DFT results

Within DFT (r2SCAN), Ga15AlO16(OH)16 (Pm) is found to have a net magnetic moment of 0.00 μB/atom.

Within DFT (r2SCAN), monoclinic Ga9Zr3H (Cm, #8) is found to have a net magnetic moment of 0.00 μB/atom.

cubic Sn2Ni (Fm-3m, #225) was studied in r²SCAN+rVV10, where its net magnetic moment equals 0.00 μB/atom.

Within DFT (r2SCAN), orthorhombic Ga3Pd5 (Pbam, #55) is found to have a net magnetic moment of 0.00 μB/atom.

tetragonal MgCs3Cl5 (I4/mcm, #140) was studied in r²SCAN+rVV10, where its net magnetic moment equals 0.00 μB/atom.

Within DFT (r2SCAN), cubic Na2KSb (Fm-3m, #225) is found to have a net magnetic moment of 0.00 μB/atom.

Within r²SCAN+rVV10, orthorhombic WOSe2 (Cmme, #67) is found to have a net magnetic moment of 0.00 μB/atom.

Within DFT (r2SCAN), tetragonal RuTbSi (P4/nmm, #129) (remark: 4f moments left out) is found to have a net magnetic moment of 0.00 μB/atom.

YSnF7 (Imm2) was studied in DFT (r2SCAN), where its net magnetic moment equals 0.00 μB/atom.

Ti2Nd2O7 pyrochlore was studied in DFT (r2SCAN) (remark: 4f moments left out), where its net magnetic moment equals 0.00 μB/atom.

Within DFT (r2SCAN), KNdTi2O6 (Amm2) (remark: 4f moments left out) is found to have a net magnetic moment of 0.00 μB/atom.

Within DFT (r2SCAN), orthorhombic Th2LaSe4 (Cmmm, #65) is found to have a net magnetic moment of 0.00 μB/atom.

Within HSE06+D3, BiBr2Cl (C2/m) is found to have a net magnetic moment of 0.00 μB/atom.

Within DFT (r2SCAN), ZrGaSb (Cmcm) is found to have a net magnetic moment of 0.00 μB/atom.

Within r²SCAN+rVV10, orthorhombic LuCl3 (Cmcm, #63) is found to have a net magnetic moment of 0.00 μB/atom.

Within r²SCAN+rVV10, cubic ThCs2I6 (Fm-3m, #225) is found to have a net magnetic moment of 0.00 μB/atom.

hexagonal PdBaP (P63/mmc, #194) was studied in DFT (r2SCAN), where its net magnetic moment equals 0.00 μB/atom.

Within DFT-PBE, cubic SnCuPdIr (F-43m, #216) is found to have a net magnetic moment of 0.00 μB/atom.

rhombohedral Al3Zr4C6 (R3m, #160) was studied in DFT (r2SCAN), where its net magnetic moment equals 0.00 μB/atom.

cubic NiLa (Pm-3m, #221) was studied in DFT (r2SCAN), where its net magnetic moment equals 0.00 μB/atom.

orthorhombic Be2BaO3 (Fddd, #70) was studied in r²SCAN+rVV10, where its net magnetic moment equals 0.00 μB/atom.

cubic Bi2Pd (Fm-3m, #225) was studied in r²SCAN+rVV10, where its net magnetic moment equals 0.00 μB/atom.

Within r²SCAN+rVV10, trigonal TiK2Cl6 (P-31m, #162) is found to have a net magnetic moment of 0.00 μB/atom.

orthorhombic Bi2LaBa3 (Cmcm, #63) was studied in DFT-PBE, where its net magnetic moment equals 0.00 μB/atom.

Within DFT-PBE, tetragonal Ru2CsAs2 (I4/mmm, #139) is found to have a net magnetic moment of 0.00 μB/atom.

Ba2MnO3 (C2/c) was studied in r²SCAN+U, where its net magnetic moment equals 0.00 μB/atom.

As measured, SnMnPd2 (Fm-3m) has a saturation moment per atom of 1.05 μB (ground state). Heusler SnMnPd2 was studied in DFT (r2SCAN), where its net magnetic moment equals 1.09 μB/atom.

trigonal Ti4As5 (P-3m1, #164) was studied in DFT (r2SCAN), where its net magnetic moment equals 0.00 μB/atom.

Within DFT (r2SCAN), tetragonal CuSrSF (P4/nmm, #129) is found to have a net magnetic moment of 0.00 μB/atom.

Within r²SCAN+rVV10, Sr4SbCl5 (Immm) is found to have a net magnetic moment of 0.00 μB/atom.

monoclinic Ga9Ir2 (Pc, #7) was studied in DFT (r2SCAN), where its net magnetic moment equals 0.00 μB/atom.

Within DFT (r2SCAN), BaSrHgF6 (P3m1) is found to have a net magnetic moment of 0.00 μB/atom.